Crystal; Symmetry; Case; Method; Remark; Result
Cd3HgSb4P4; R3m; -; HSE; -; E_f 0.18 eV/atom
Zr₂WTaC₄; P2/m; using the TaWV₂C₄ cell parameters; GGA-PBEsol; -; DOS within ~0.2 eV of EF 0.273 states/eV per atom
Cu3Au-type Ir₃Ta; -; under 2 GPa pressure; HSE12; without LO-TO splitting; ω_max(Γ) 195 1/cm
Cu₃ZnO₄; Pm3̄m; -; vdW-DF-C09; doubtful: the cell and its end members may not have kept one structure; ZnO–CuO mixing energy (Fm3̄m endmembers as reference) -0.886 meV atom⁻¹
RuLaNaH₆; F4̄3m; [001]–[110] shear strain: +2.25%; HSE; -; calculated bandgap 3.69 eV
Li2TlAsO4; I-42m; -; TPSSh; -; calculated smallest direct gap 3.722 eV
InBNP; R3m; at 10 GPa; r²SCAN; without LO-TO splitting; ω_max(Γ) 997 1/cm
SnGeSe₃; P2₁/c; -; HSE; -; calculated bandgap 1.50 eV
Pd₂HfMg; Fm3̄m; -; DFT-LDA; -; volume 16.2 Å^3/atom
CdPb₆Se₇; I4/mmm; -; r2SCAN+rVV10; -; electron effective mass m* 0.19 m_e
Mo₃Nb₂; R3̄m; -; TM; -; calculated bandgap 0.00 eV
ordered In₀.₅Al₀.₅P₀.₂₅Sb₀.₇₅; P4̄m2; -; GGA-PBEsol; -; "elastic constant C13 40.80 GPa; elastic constant C33 78.31 GPa; elastic constant C44 34.65 GPa; Poisson's ratio from the Hill-averaged bulk and shear moduli 0.282; Vickers hardness predicted by an empirical model 4.100 GPa; longitudinal acoustic velocity (polycrystalline average) 4.320 km s⁻¹"
In₂YbSb₂; P3̄m1; using the YbCd₂Sb₂ cell parameters; r²SCAN; -; "mean nearest-neighbour distance 2.989 Å; average nearest-neighbor distance at the 7-coordinate In site 3.158 Å"
CoTiGe; P6₃/mmc; using the MnCoGe cell parameters; r²SCAN; -; "DOS within ~0.2 eV of EF 0.594 states/eV per atom; spin polarization near EF 15.48 %; largest atomic spin magnetic moment 0.711 μB"
wurtzite ZnTe; P63mc; +1.2% biaxial strain in the (10-10) plane; PET-MAD-S 1.6 (machine-learned potential); -; "strain energy 2.429 meV atom⁻¹; mean in-plane stress (negative in compression) 1.102 GPa"
Sr₄GeS₅; I4; -; HSE12s; -; electron effective mass m* 0.44 m_e